- NaBeN (space group P63/mmc): DFT-LDA volume 9.6 Å³ per atom
- ordered In0.5Ga0.5Sb (space group P-4m2, tetragonal), shear strain of +5.4% between the [110] and [001] directions: SOGGA lowest optical phonon at the zone centre (negative if imaginary) 31.33 cm⁻¹
- MgCd2ZnSe4 (space group Cm): MACE-MPA-0 (machine-learned potential) shear modulus (Hill average) 16.37 GPa, Young's modulus (Hill average) 43.72 GPa, highest zone-centre vibration of the computed cell 260.9 cm⁻¹, energy of mixing from Cd3ZnSe4 and Mg3ZnSe4 in the Cm structure 7.172 meV/atom, Poisson's ratio (Hill average) 0.335, longitudinal speed of sound in a polycrystal 3.746 km/s
- MgAs2O4 (space group C2/m, monoclinic): DFT (PBEsol) static dielectric constant 13.4
- LaTi2Zn (space group P4/mmm): AM05 (remark: without LO-TO splitting) highest zone-center phonon 223 cm⁻¹
- Zr2TiSe6 (space group C2/m, monoclinic): rev-vdW-DF2 theoretical band gap 0.00 eV
- In4N2PAs (space group Cm, monoclinic): PET-OMat-S (machine-learned potential) volume 21.7 Å³ per atom
- V2Au (space group C2/m, monoclinic), -2.4% [001] uniaxial strain, lateral dimensions fixed: r2SCAN meta-GGA density of states within about 0.2 eV of the Fermi level 0.939 states/eV per atom, energy relative to the unstrained cell 6.421 meV/atom, uniaxial stress, positive in tension -6.010 GPa
- Mn2CdZnO4 (space group I-42m, tetragonal), lattice parameters set to Mg2CdZnO4 values: r2SCAN meta-GGA lowest optical phonon at the zone centre (negative if imaginary) 73.76 cm⁻¹
- NbZr4Zn3 (space group P4/mmm, tetragonal): PET-OMat-S (machine-learned potential) bulk modulus 106 GPa
- MgLaNi2Ge2 (space group P-3m1, trigonal): PET-OMat-S (machine-learned potential) elastic constant C44 48.35 GPa, Poisson's ratio (Hill average) 0.278, longitudinal speed of sound in a polycrystal 4.850 km/s, transverse speed of sound in a polycrystal 2.688 km/s, elastic Debye temperature 341.0 K
- Ti2Cu3Ga (space group R-3m, rhombohedral), lattice parameters set to Sc2Cu3Ga values: DFT (PBEsol) magnetic moment 0.47 μB per atom
- KBiHf2O6 (space group P4mm, tetragonal): SOGGA11 electron effective mass 1.39 electron masses
- Fr2CuAgTiS4 (space group C222, orthorhombic): HSE06 hybrid DFT theoretical smallest direct gap 3.167 eV
- WRu2Zn (space group Fm-3m, cubic), at a pressure of 5 GPa: DFT (PBEsol) lowest optical phonon at the zone centre (negative if imaginary) 145.4 cm⁻¹
- RbBa2TaO5 (space group Immm, orthorhombic), (010) in-plane biaxial strain of +1.6%: SevenNet-l3i5+D3(BJ) (machine-learned potential) energy relative to the unstrained cell 5.353 meV/atom, mean in-plane stress, positive in tension 2.911 GPa
- InGaPBi (space group P3m1, trigonal): r2SCAN meta-GGA formation energy -0.17 eV per atom
- YSc2InN4 (space group Pmm2), +1% biaxial strain in the (010) plane: r2SCAN meta-GGA volume 12.8 Å³ per atom
- Na4ZnP2 (space group R-3m, rhombohedral): HSE06 hybrid DFT density 2.067 g/cm³, mean distance to the nearest neighbour 2.612 Å, lattice constant a 4.986 Å, lattice constant c 24.55 Å, mean distance from P to its nearest neighbour 2.209 Å
- La2CdCu (space group Amm2): SG4 density of states within about 0.2 eV of the Fermi level 1.101 states/eV per atom, mean Fermi velocity 2.453 10⁵ m/s
- zircon-type LuVO4 (space group I4_1/amd, tetragonal), +2.4% [001] uniaxial strain, lateral dimensions fixed: TASK theoretical band gap 3.72 eV; vs experiment: unstrained LuVO4 (I41/amd): band gap 3.8 eV (single crystal)
- Mg4ZnS4Te (space group I-4, tetragonal): OFR2 theoretical band gap 2.87 eV
- C40 VSi2, (11-20) in-plane biaxial strain of -1%: MACE-MPA-0 (machine-learned potential) lowest optical phonon at the zone centre (negative if imaginary) 184.1 cm⁻¹
- CaI2 (space group P4_2/mnm, tetragonal): HSE06@PBE theoretical band gap 4.59 eV; vs experiment: CaI2 (P-3m1): band gap 6.0 eV
- Cd7SeTe6 (space group R3m): PET-OMAD-S (machine-learned potential) formation energy -0.40 eV per atom
- CsLiTeO4 (space group F-43m, cubic): v2-sregTM electron effective mass 0.67 electron masses
- Rb2SnCl6 (space group P-3m1, trigonal): DFT (PBEsol) elastic constant C11 30.27 GPa, elastic constant C12 9.58 GPa, elastic constant C13 1.86 GPa, elastic constant C33 11.49 GPa, elastic constant C44 -0.23 GPa
- MgHg3ZnS5 (space group R3m, rhombohedral): HSE12s+SOC electron effective mass 0.14 electron masses
- W (space group Pm-3n, cubic), (001) in-plane biaxial strain of -1.5%: mBEEF density of states within about 0.2 eV of the Fermi level 0.302 states/eV per atom, energy relative to the unstrained cell 17.34 meV/atom, mean in-plane stress, positive in tension -11.86 GPa
- AuCuF6 (space group R-3, rhombohedral): DFT-LDA (remark: doubtful: it includes the strain energy of another functional's geometry) formation energy -1.33 eV per atom
- Al2SSe2 (space group Cc, monoclinic): r2SCAN meta-GGA formation energy -1.09 eV per atom
- CaTl2Br4 (space group C2/m, monoclinic): WC electron effective mass 0.53 electron masses